Compound & System & Functional & Remark & Energy to transfer that O atom into the electrode [eV] \\
\hline
short-circuited TiC(111)/Pca2_1-Hf0.5Zr0.5O2(001)/TiC(111) heterostructure with each electrode terminated by its Ti plane & 8 cation planes thick, ordered alloy, rock-salt TiC strained to fit the film, abrupt single-domain model, polarization counted from cubic fluorite, polarized from bottom to top, with one O moved from the film's outermost layer into the electrode at the top interface, one per 79 Å², neutral cell & r2SCAN+rVV10 & this method missed its lab check; an electrode reconstructed; the defect may be spread over several sites; the film became distorted at an interface & 0.40 \\
ferroelectric orthorhombic (Pca2_1) HfO2(001) sandwiched between RhAl(110) electrodes under short-circuit conditions & 8 cation planes thick, CsCl-type RhAl strained to fit the film, abrupt single-domain model, polarization counted from cubic fluorite, polarized from bottom to top, with one O moved from the film's outermost layer into the electrode at the bottom interface, one per 79 Å², neutral cell & PBEsol with a finer k-mesh on r2SCAN+rVV10 geometries & the same calculation in r2SCAN+rVV10 missed its lab check; an electrode reconstructed & 2.09 \\
ferroelectric Pca2_1 HfO2(001) film sandwiched between Ru(0001) electrodes under short-circuit conditions & 8 cation planes thick, hcp Ru strained to fit the film, abrupt single-domain model, polarization counted from cubic fluorite, polarized from bottom to top, with one O moved from the film's outermost layer into the electrode at the bottom interface, one per 79 Å², neutral cell & RPBE on r2SCAN+rVV10 geometries & the same calculation in r2SCAN+rVV10 missed its lab check; the electrode is strained by up to 6.4%; the moved atom left the layer that it was put in & 3.50 \\
ferroelectric Pca2_1 ZrO2(001) film sandwiched between Al(110) electrodes under short-circuit conditions & 8 cation planes thick, fcc Al strained to fit the film, abrupt single-domain model, polarization counted from cubic fluorite, polarized from bottom to top, with one O moved from the film's outermost layer into the electrode at the bottom interface, one per 80 Å², neutral cell & RPBE on r2SCAN+rVV10 geometries & the same calculation in r2SCAN+rVV10 missed its lab check; the electrode is strained by up to 6.5%; an electrode reconstructed & 0.84 \\
ferroelectric orthorhombic (Pca2_1) ZrO2(001) sandwiched between RhAl(110) electrodes under short-circuit conditions & 8 cation planes thick, CsCl-type RhAl strained to fit the film, abrupt single-domain model, polarization counted from cubic fluorite, polarized from bottom to top, with one O moved from the film's outermost layer into the electrode at the top interface, one per 80 Å², neutral cell & PBEsol with a finer k-mesh on r2SCAN+rVV10 geometries & the same calculation in r2SCAN+rVV10 missed its lab check; an electrode reconstructed; the defect may be spread over several sites; includes a slide or shear of the stack & 2.70 \\
ferroelectric Pca2_1 Hf0.5Zr0.5O2(001) film sandwiched between Pd(110) electrodes under short-circuit conditions & 8 cation planes thick, ordered alloy, fcc Pd strained to fit the film, abrupt single-domain model, polarization counted from cubic fluorite, polarized from bottom to top, with one O moved from the film's outermost layer into the electrode at the bottom interface, one per 79 Å², neutral cell & r2SCAN+rVV10 & this method missed its lab check; an electrode reconstructed; the defect may be spread over several sites; includes a slide or shear of the stack & 2.47 \\
ferroelectric Pca2_1 Hf0.5Zr0.5O2(001) film sandwiched between Zr(0001) electrodes under short-circuit conditions & 8 cation planes thick, ordered alloy, hcp Zr strained to fit the film, abrupt single-domain model, polarization counted from cubic fluorite, polarized from bottom to top, with one O moved from the film's outermost layer into the electrode at the bottom interface, one per 79 Å², neutral cell & r2SCAN+rVV10 & this method missed its lab check; the electrode is strained by up to 6.6%; an electrode reconstructed & -0.01 \\
a shorted capacitor of polar (Pca21) ZrO2 (001) between CoAl(110) electrodes & 8 cation planes thick, CsCl-type CoAl strained to fit the film, abrupt single-domain model, polarization counted from cubic fluorite, polarized from bottom to top, with one O moved from the film's outermost layer into the electrode at the bottom interface, one per 80 Å², neutral cell & spin-polarized r2SCAN+rVV10 on geometries relaxed without spin & the same calculation in r2SCAN+rVV10 missed its lab check; the electrode is strained by up to 6.5%; an energy is sensitive to spin & 2.79 \\
ferroelectric Pca2_1 ZrO2(001) film sandwiched between W(110) electrodes under short-circuit conditions & 8 cation planes thick, bcc W strained to fit the film, abrupt single-domain model, polarization counted from cubic fluorite, polarized from bottom to top, with one O moved from the film's outermost layer into the electrode at the bottom interface, one per 80 Å², neutral cell & PBEsol on r2SCAN+rVV10 geometries & the same calculation in r2SCAN+rVV10 missed its lab check & 2.52 \\